Computed values

- MoV2B6 (P6/mmm), neutral vanadium vacancy, 54-atom cell, from the pure elements: r²SCAN+SOC defect formation enthalpy ΔH_f 1.59 eV
- InCuGa2O4 (C2/m), neutral In vacancy, 32-atom cell, from the pure elements: r2SCAN defect formation enthalpy ΔH_f 0.36 eV
- Rh7Lu4Ge6 (Im-3m), neutral Rh vacancy (6-fold site), 34-atom cell, from the pure elements: r2SCAN defect formation enthalpy ΔH_f 3.54 eV
- Bi2Sn2Ca (Cmcm), neutral Sn vacancy (site 1 of 2), 30-atom cell, from the pure elements: MS-B86bl (remark: doubtful: it includes the strain energy of another functional's geometry) defect formation enthalpy ΔH_f 0.76 eV
- ordered In0.5Ga0.5P0.5Sb0.5 (Pmm2), neutral In antisite on the Sb site (next to 4 In), 32-atom cell, from the pure elements: r2SCAN defect formation enthalpy ΔH_f 0.98 eV
- ordered HgS0.5Se0.5 (I-42d), neutral Hg vacancy, 32-atom cell, from the pure elements: r²SCAN+D4 defect formation enthalpy ΔH_f 2.28 eV
- NbHf4C5 (C2/m), neutral Hf vacancy (site 2 of 2), 30-atom cell, from the pure elements: r2SCAN defect formation enthalpy ΔH_f 8.41 eV
- lutetium oxysulphide (P-3m1), neutral interstitial O, 30-atom cell, from the pure elements: r²SCAN+rVV10 defect formation enthalpy ΔH_f -0.17 eV
- NbTi2CN2 (I4mm), neutral N vacancy (next to 4 Nb and 2 Ti), 54-atom cell, from the pure elements: MACE-MPA-0 (machine-learned potential) defect formation enthalpy ΔH_f 2.10 eV
- Si3Ge2Sn (I-4m2), neutral Sn vacancy, 30-atom cell, from the pure elements: LDA (remark: doubtful: it includes the strain energy of another functional's geometry) defect formation enthalpy ΔH_f 1.77 eV
- VS2N3Br2 (P-1), neutral Br vacancy (1-fold site), 32-atom cell, from the pure elements: HSE06+D3(BJ) (remark: doubtful: it includes the strain energy of another functional's geometry) defect formation enthalpy ΔH_f 1.21 eV
- GaBa (I4/mmm), neutral Ba vacancy (12-fold site), 64-atom cell, Ba-rich: MACE-MPA-0 (machine-learned potential) defect formation enthalpy ΔH_f 1.29 eV